Computed values

With transition-state theory on r2SCAN+rVV10, we obtain for trimethylaluminium adsorbed on a full inhibitor layer of (dimethylamino)trimethylsilane (bound by SiMe3(NMe2) + H* → SiC3H9* + C2H7N; 2.8 per nm²) on amorphous SiO2 surface with an OH density of 4.1 nm⁻² (1.45 nm² supercell) (remark: not checked against measurements; one patch of a glass that a learned potential made; the slab has a lower form; with estimated vibrations) an Arrhenius activation energy of molecular desorption at 250 °C of 0.45 eV, a log10 of the frequency factor for molecular desorption in s⁻¹ at 250 °C of 15.9, a decadic logarithm of the molecular desorption rate constant in s⁻¹ at 150 °C of 10.5, a decadic logarithm of the molecular desorption rate constant in s⁻¹ at 250 °C of 11.6 and a decadic logarithm of the molecular desorption rate constant in s⁻¹ at 350 °C of 12.3.